Calculated properties

Compound, Space group, System, Method, Remark, Result
V5Mo3, P4/mmm, -, r²SCAN+SOC, -, calculated VBM–CBM gap 0.0 eV
Mg₂TeS, "Pm, #6", -, PBEsol+D3, doubtful: it includes the strain energy of another functional's geometry, enthalpy of mixing ΔH_mix from the R3m end members MgS and MgTe 25.15 meV/atom
Ca₂SiGeO₆, "Pmc2₁, #26", -, DFT (PBEsol), -, transverse sound velocity v_t of the polycrystalline aggregate 3.482 km/s; Θ_D (elastic) 490.0 K
B₂AsP, "P4̄m2, #115", -, GFN1-xTB (tight binding), -, enthalpy of mixing ΔH_mix from the F4̄3m end members BP and BAs 14.91 meV/atom
Al₅PAs₄, "R3m, #160", lattice parameters set to Ga₅PAs₄ values, DFT (PBEsol), -, calculated min. direct gap 2.043 eV
LaHgO₆I, "P312, #149", -, r2SCAN meta-GGA, -, ΔE_f -1.3 eV atom⁻¹
CsK₃H₄, "I4/mmm, #139", "(001) biaxial strain, ε = +2.4%", r²SCAN+D3(BJ), -, lowest optical-branch frequency at the BZ center (negative for an imaginary mode) 54.53 cm⁻¹; direction-averaged optical dielectric constant 2.660; long-wavelength refractive index n_∞ averaged over polarisation directions 1.631; birefringence (n_e − n_o) -0.010
antiperovskite Ce₃InN, -, -, MACE-MPA-0 (machine-learned potential), -, lowest optical-branch frequency at the BZ center (negative for an imaginary mode) 71.72 cm⁻¹
TiW₆, "R3̄m, #166", -, HSE12s, -, lowest optical-branch frequency at the BZ center (negative for an imaginary mode) 141.7 cm⁻¹
Ca2NiN2, C2/m, -, PBEsol+DMFT, -, largest persistent d-electron local moment in the paramagnet 0.052 μ_B; maximum equal-time d-shell moment 1.042 μ_B
ScIn₄GaN₆, "C2/m, #12", -, DFT (PBEsol), -, bulk modulus B_0 185 GPa
Pb₂CdI₆, "P3̄1m, #162", -, DFT-LDA, -, calculated VBM–CBM gap 2.2 eV